Task: estimate the DFT-HSE06 result for rock-salt yttrium monotelluride.
Answer: ν_VRH 0.364, longitudinal wave speed cL in a polycrystal 3.888 km s⁻¹, transverse elastic wave velocity in the polycrystal 1.797 km s⁻¹ and θD from elastic constants 196.4 K

Q: What does DFT-HSE06 give for monoclinic Ta2Nb2Se3S3 in Pm, no. 6?
A: The average volume per atom is 19.0 Å³/atom.

Q: What does DFT-r2SCAN give for neutral antisite N on the Sc sublattice in monoclinic YScGa2N4 in P2/m, no. 10 (cell size N_atoms = 32)?
A: The average nearest-neighbor outward relaxation at the defect site is 0.041 Å and the largest displacement of a host atom is 0.575 Å.

Q: What does optB88-vdW give for a neutral native Sn interstitial in tetragonal Sr2PdNi3Sn4 in P-4m2, no. 115 (30-atom supercell, elemental reference states) (remark: doubtful: it includes the strain energy of another functional's geometry)?
A: The defect formation energy is 2.14 eV.

Task: estimate the r²SCAN+rVV10 result for neutral antisite Pt on the Fe sublattice in rhombohedral Fe3PtNi4 in R-3m, no. 166 (cell size N_atoms = 32) (remark: doubtful).
Answer: total magnetization of the cell 46.74 μB

Task: estimate the DFT-HSE06 result for a neutral I-on-Na antisite (site 1 of 2) in RbNa4I5 in C2/m (30-atom cell, from the pure elements) (remark: doubtful: it includes the strain energy of another functional's geometry).
Answer: defect formation energy 3.24 eV

Q: What does DFT-r2SCAN give for monoclinic Ca3Ag6Sn4Si2 in C2/m, no. 12?
A: The average volume per atom is 22.7 Å³/atom.

Task: estimate the r²SCAN+D3(BJ)-ATM result for the (100) facet of orthorhombic YPdAs in Pnma, no. 62 (d_slab = 10.4 Å).
Answer: workfunction 2.52 eV